First-principles data

| Crystal | System | Method | Remark | Force acting on the projectile [eV/Å] | Separation between the projectile and its nearest Si neighbour [angstrom] | Projectile depth below the topmost host atom (negative if above) [angstrom] | E<sub>kin</sub>,proj [eV] |
|---|---|---|---|---|---|---|---|
| surface obtained by adding 13.5 F atoms per nm² to pristine Si(100) with tilted dimers in p(2×2) order | one impact of a neutral 50 eV Ar atom, incident at 30° from the normal, on a line that passes 1.53 Å from F 1.0 Å above the top and 1.74 Å from F 0.9 Å above the top, slab at 0 K, at the moment of the greatest force on the projectile | r2SCAN molecular dynamics | one trajectory, not a mean | 41.7 | 1.51 | -0.20 | 11.30 |